Calculated properties

When Ca1 Cu4 Rh1 (F4̄3m, #216) is calculated with r2SCAN meta-GGA, the DOS within ~0.2 eV of EF is 0.380 states/eV per atom, the Drude plasma energy ħω_p averaged over directions is 3.510 eV and the ρ0λ averaged over transport directions is 16.40 10⁻¹⁶ Ω m².

We ran BLYP on Fe1 Ga1 Mn1 Pt1 (F4̄3m, #216) (keeping the MnFeNiGa lattice) and found that its DOS within ~0.2 eV of EF is 0.599 states/eV per atom, its mean carrier speed at the Fermi energy is 1.918 10⁵ m/s, its spin polarization near the Fermi level is 75.61 % and its maximum spin magnetic moment on a single atom is 2.872 Bohr magnetons.

When C3 Hf1 Ti5 (P31m, #157) is calculated with r2SCAN meta-GGA, the DOS within ~0.2 eV of EF is 0.674 states/eV per atom.

We ran HSE06 hybrid DFT on Ge2 Pd2 Sr1 (I4/mmm, #139) and found that its DOS within ~0.2 eV of EF is 0.452 states/eV per atom.